Computed values

Q: What does harmonic transition-state theory on rev-vdW-DF2 give for Si3H8* → SiH3SiHSiH3* + H* on Si-terminated TiSi(210) (b < c < a) (remark: this method missed its lab check on barriers; it probably has a faster way to split)?
A: The log10(k_rev/s⁻¹) at 300 °C, per site at unit coverages is 7.7 and the common logarithm of the reaction probability per molecule striking the surface from the gas at 300 °C is 0.0.

Q: What does harmonic transition-state theory on RPBE//rev-vdW-DF2 give for *SiH4 → *SiH3 + *H on Rh(111) predosed with chlorine to 7.0 atoms nm⁻² (simulation cell of 1.01 nm² in the surface plane) (remark: an adsorbed state may be short-lived)?
A: The log10(k_rev/s⁻¹) at 300 °C, per site at unit coverages is 13.1.

Task: estimate the harmonic transition-state theory on optB88-vdW//rev-vdW-DF2 result for the ligand detachment step on Al3Ta(110) with Al termination (Ta(CH3CH(CH2)CH3)Cl4* → TaCl4* + CH3CH(CH2)CH3*) (remark: the same calculation in rev-vdW-DF2 missed its lab check on barriers; the program warned about an electronic state).
Answer: log10(k_rev/s⁻¹) at 300 °C, per site at unit coverages -1.0

Task: estimate the harmonic transition-state theory on r²SCAN+rVV10//rev-vdW-DF2 result for the elementary step acac* + O* → CH3C(O)CHC(CH2)O* + OH* on the (111) surface of copper (acac: acetylacetonate) (remark: the same calculation in rev-vdW-DF2 missed its lab check on barriers).
Answer: log10(k_rev/s⁻¹) at 300 °C, per site at unit coverages 6.8

Q: What does harmonic transition-state theory on RPBE//rev-vdW-DF2 give for Co(C2H4)Cl* dissociation into CoCl* and C2H4* on the Al/Co-terminated CoAl(110) surface (remark: the program warned about an electronic state)?
A: The log10(k_rev/s⁻¹) at 300 °C, per site at unit coverages is 4.2.

Q: What does harmonic transition-state theory on r²SCAN+rVV10//rev-vdW-DF2 give for the elementary step SiICH3* + * → CH3* + SiI* on Mo(110) (remark: the same calculation in rev-vdW-DF2 missed its lab check on barriers; only an estimate, as no saddle converged; a reactant or product has no intact minimum)?
A: The log10(k_rev/s⁻¹) at 300 °C, per site at unit coverages is 2.4.

Q: What does harmonic transition-state theory on RPBE//rev-vdW-DF2 give for dissociation of adsorbed cyclo[CH(CH2CH3)CH2CH2CH2CH2] into cyclo[C(CH2CH3)CH2CH2CH2CH2]* and H* on Ir(111) (remark: further bonds break past the saddle)?
A: The log10(k_rev/s⁻¹) at 300 °C, per site at unit coverages is 11.2 and the common logarithm of the reaction probability per molecule striking the surface from the gas at 300 °C is -13.9.

Task: estimate the harmonic transition-state theory on rev-vdW-DF2 result for the reaction Al(CH3CH(CH2)CH3)(Cp)* → Al(Cp)* + CH3CH(CH2)CH3* on Al-terminated θ-CuAl2(001) (remark: this method missed its lab check on barriers; the path may not begin at the reactant's pose).
Answer: log10(k_rev/s⁻¹) at 300 °C, per site at unit coverages 8.7

Task: estimate the harmonic transition-state theory on r²SCAN+rVV10//rev-vdW-DF2 result for the reaction SiClI* → SiCl* + I* on Si-terminated TaSi2(10-12) (remark: the same calculation in rev-vdW-DF2 missed its lab check on barriers; the surface itself rearranges).
Answer: log10(k_rev/s⁻¹) at 300 °C, per site at unit coverages 3.9

Q: What does harmonic transition-state theory on optB88-vdW//rev-vdW-DF2 give for the elementary step H2O(ads) + Br(ads) → HBr(ads) + OH(ads) on tetragonal MoSi2(112) with Si termination (remark: the same calculation in rev-vdW-DF2 missed its lab check on barriers)?
A: The log10(k_rev/s⁻¹) at 300 °C, per site at unit coverages is 12.1.

Q: What does harmonic transition-state theory on r²SCAN+rVV10//rev-vdW-DF2 give for RuO4(ads) → RuO3(ads) + O(ads) on Ru(0001) at a CO precoverage of 7.9 nm⁻² (simulation cell of 1.02 nm² in the surface plane) (remark: the same calculation in rev-vdW-DF2 missed its lab check on clean surfaces' barriers)?
A: The log10(k_rev/s⁻¹) at 300 °C, per site at unit coverages is 3.9 and the common logarithm of the reaction probability per surface collision from the gas phase at 300 °C, layer blocking not included is 0.0.

Task: estimate the harmonic transition-state theory on optB88-vdW//rev-vdW-DF2 result for the reaction Mo(N(CH3)2)3(NH3)* → Mo(N(CH3)2)3* + NH3* on Mo/N-terminated β-Mo2N(001) (remark: the same calculation in rev-vdW-DF2 missed its lab check on barriers; the program warned about an electronic state).
Answer: log10(k_rev/s⁻¹) at 300 °C, per site at unit coverages -3.3

Q: What does harmonic transition-state theory on RPBE//rev-vdW-DF2 give for Cl atom transfer from adsorbed TiCl4 to the Si-terminated C54-TiSi2(111) surface, leaving TiCl3*?
A: The log10(k_rev/s⁻¹) at 300 °C, per site at unit coverages is 8.9 and the common logarithm of the reaction probability per molecule striking the surface from the gas at 300 °C is -9.7.

Task: estimate the harmonic transition-state theory on r²SCAN+rVV10//rev-vdW-DF2 result for SiCl3OC(CH3)(CHC(CH3)(O))* → SiCl2OC(CH3)(CHC(CH3)(O))* + Cl* on the Si-terminated PtSi(011) surface (b < a < c) (remark: the same calculation in rev-vdW-DF2 missed its lab check on barriers).
Answer: log10(k_rev/s⁻¹) at 300 °C, per site at unit coverages -8.8 and common logarithm of the reaction probability per molecule striking the surface from the gas at 300 °C 0.0

Task: estimate the harmonic transition-state theory on RPBE//rev-vdW-DF2 result for the reaction SiH3N(C(CH3)(NCH3))(CH3)* → Me-amd* + SiH3* on Si-terminated CoSi2(111) (Me-amd: N,N'-dimethylacetamidinate).
Answer: log10(k_rev/s⁻¹) at 300 °C, per site at unit coverages -6.0 and common logarithm of the reaction probability per molecule striking the surface from the gas at 300 °C -19.3

Q: What does harmonic transition-state theory on optB88-vdW//rev-vdW-DF2 give for the reaction Co(CH2CHCH2)(CO)3* → Co(CH2CHCH2)(CO)2* + CO* on Co/Si-terminated CoSi(100) precovered with 3.8 CO per nm² (simulation cell of 1.56 nm² in the surface plane) (remark: the same calculation in rev-vdW-DF2 missed its lab check on clean surfaces' barriers; an adsorbed state may be short-lived; the barrier may be too high, as the path starts above the reactants' lowest state; an earlier saddle may be higher)?
A: The log10(k_rev/s⁻¹) at 300 °C, per site at unit coverages is -6.6.

Task: estimate the harmonic transition-state theory on optB88-vdW//rev-vdW-DF2 result for the ALD surface step H2O* + Cl* → HCl* + OH* on the Al-terminated γ-TiAl(110) slab (remark: the same calculation in rev-vdW-DF2 missed its lab check on barriers).
Answer: log10(k_rev/s⁻¹) at 300 °C, per site at unit coverages 10.3

Q: What does harmonic transition-state theory on r²SCAN+rVV10//rev-vdW-DF2 give for the reaction Ti(CH3CH(CH3)O)3N* → Ti(CH3CH(CH3)O)3* + N* on N/Ti-terminated TiN(100) (remark: the same calculation in rev-vdW-DF2 missed its lab check on barriers; the saddle has no imaginary mode on a rigid slab; a lower minimum than the products' lies just after the saddle)?
A: The log10(k_rev/s⁻¹) at 300 °C, per site at unit coverages is 11.9.

Q: What does harmonic transition-state theory on rev-vdW-DF2 give for the reaction OSiO* → SiO* + O* on Al-terminated Al3Ti(110) (remark: this method missed its lab check on barriers)?
A: The log10(k_rev/s⁻¹) at 300 °C, per site at unit coverages is 9.0.

Task: estimate the harmonic transition-state theory on RPBE//rev-vdW-DF2 result for the reaction SiH3F* → SiH2F* + H* on Si/Ti-terminated Ti5Si3(0001) (remark: the program warned about an electronic state; its magnetic state may differ from rev-vdW-DF2's; the saddle has no imaginary mode on a rigid slab; the barrier may be too low, as DFT didn't follow the whole path; it probably has a faster way to split; the saddle is mainly another motion than the bond's breaking).
Answer: log10(k_rev/s⁻¹) at 300 °C, per site at unit coverages 0.0

Task: estimate the harmonic transition-state theory on optB88-vdW//rev-vdW-DF2 result for the surface reaction Ta(NH2)Br4(ads) → Ta(HBr)(NH)Br3(ads) on N-terminated ε-TaN(10-11) (remark: the same calculation in rev-vdW-DF2 missed its lab check on barriers; only an estimate, as no saddle converged; a reactant or product has no intact minimum).
Answer: log10 k_r (s⁻¹) for the reverse reaction at 300 °C 8.7

Q: What does harmonic transition-state theory on optB88-vdW//rev-vdW-DF2 give for the elementary step CH3CH2OH* + O* → CH3CH2O* + OH* on W(110) (remark: the same calculation in rev-vdW-DF2 missed its lab check on barriers)?
A: The log10(k_rev/s⁻¹) at 300 °C, per site at unit coverages is 9.1.

Task: estimate the harmonic transition-state theory on r²SCAN+rVV10//rev-vdW-DF2 result for the conversion of H2O* + O* to 2 OH* on the Si-terminated Mo3Si(110) slab (remark: the same calculation in rev-vdW-DF2 missed its lab check on barriers).
Answer: log10(k_rev/s⁻¹) at 300 °C, per site at unit coverages 8.8

Q: What does harmonic transition-state theory on RPBE//rev-vdW-DF2 give for the process Al(acac)I_ad → AlI_ad + acac_ad on RhAl(110) (mixed Al/Rh termination) (acac: acetylacetonate)?
A: The log10(k_rev/s⁻¹) at 300 °C, per site at unit coverages is 12.4.

Task: estimate the harmonic transition-state theory on r²SCAN+rVV10//rev-vdW-DF2 result for the reaction PF* → F* + P* on Ni-terminated δ-Ni2Si(100) (axes b < a < c) (remark: the same calculation in rev-vdW-DF2 missed its lab check on barriers; the surface itself rearranges).
Answer: log10(k_rev/s⁻¹) at 300 °C, per site at unit coverages 1.7

Task: estimate the harmonic transition-state theory on optB88-vdW//rev-vdW-DF2 result for H atom transfer from adsorbed SiH2I2 to the Si-terminated NbSi2(10-12) surface, leaving SiHI2* (remark: the same calculation in rev-vdW-DF2 missed its lab check on barriers; it probably has a faster way to split; no saddle, as the path falls straight to the products; further bonds break past the saddle).
Answer: log10(k_rev/s⁻¹) at 300 °C, per site at unit coverages 8.9 and common logarithm of the reaction probability per molecule striking the surface from the gas at 300 °C 0.0

Q: What does harmonic transition-state theory on RPBE//rev-vdW-DF2 give for CH3CH* → CH3C* + H* on the Si-terminated tetragonal WSi2(112) surface?
A: The log10(k_rev/s⁻¹) at 300 °C, per site at unit coverages is 3.5.

Task: estimate the harmonic transition-state theory on optB88-vdW//rev-vdW-DF2 result for the bond-breaking step that turns adsorbed Si2H6 into adsorbed SiH3SiH2 plus hydrogen adatom on Ni/Si-terminated NiSi(111) (remark: the same calculation in rev-vdW-DF2 missed its lab check on barriers; no saddle was found on the path).
Answer: log10(k_rev/s⁻¹) at 300 °C, per site at unit coverages -0.3 and common logarithm of the reaction probability per molecule striking the surface from the gas at 300 °C -1.2

Q: What does harmonic transition-state theory on optB88-vdW//rev-vdW-DF2 give for the reaction Zn(C2H5)2* → Zn(C2H5)* + C2H5* on Co(0001) (remark: the same calculation in rev-vdW-DF2 missed its lab check on barriers; it probably has a faster way to split; no saddle, as the path falls straight to the products; a reactant or product has no intact minimum)?
A: The log10(k_rev/s⁻¹) at 300 °C, per site at unit coverages is 6.8.

Task: estimate the harmonic transition-state theory on r²SCAN+rVV10//rev-vdW-DF2 result for bond scission in RuCl(CO)* to give RuCl* and CO* on Al-terminated RuAl(100) with a pre-existing I adlayer of 5.6 atoms per nm² (simulation cell of 1.07 nm² in the surface plane) (remark: the same calculation in rev-vdW-DF2 missed its lab check on clean surfaces' barriers; the surface itself rearranges; the barrier may be too high, as the path starts above the reactants' lowest state; the saddle has no imaginary mode on a rigid slab).
Answer: log10(k_rev/s⁻¹) at 300 °C, per site at unit coverages 5.0

Q: What does harmonic transition-state theory on rev-vdW-DF2 give for the reaction Al(dmap)I2* → AlI2* + dmap* on Al/Ni-terminated NiAl(110) (dmap: 1-dimethylamino-2-propoxide) (remark: this method missed its lab check on barriers; the barrier may be far too high, as the path may not begin at the reactant's lowest pose; DFT didn't follow the whole path)?
A: The log10(k_rev/s⁻¹) at 300 °C, per site at unit coverages is 8.0 and the common logarithm of the reaction probability per molecule striking the surface from the gas at 300 °C is -0.1.